| formula | space group | case | method | remark | result |
|---|---|---|---|---|---|
| HfCu2S3 | P2_1/m, monoclinic | - | SevenNet-l3i5 (machine-learned potential) | - | formation energy -0.90 eV/atom |
| Ga4S3Te3 | Cm, monoclinic | 2D form, 2L | rVV10 | doubtful | work function 5.00 eV |